## 6H-ZnS
HSE06@PBE results
computed E_g: 3.44 eV
experimental value: band gap 3.84 eV (6H)

## TcO2 [P21/c]
r²SCAN results
computed E_g: 0.00 eV

## Sn2BiNbO6 [R3], 2D sheet, 1 layer
HSE06@PBE results
computed E_g: 3.93 eV

## CoPtNi [I4mm], (110) surface plane, 7.4 Å film
PBEsol results
computed E_g: 0.00 eV

## TiGeSi [Imm2], (010) surface, 8.7 Å film
PBE results
computed E_g: 0.00 eV

## BiSbTe3 [P21/m], sheet, 1 layer
HSE06@PBE results
computed E_g: 1.26 eV

## ordered Al0.25Ga0.75Sb [P-43m]
PBE+D4 results
computed E_g: 0.34 eV

## CdHgZnTe3 [C2]
PBE0@PBE results
computed E_g: 1.55 eV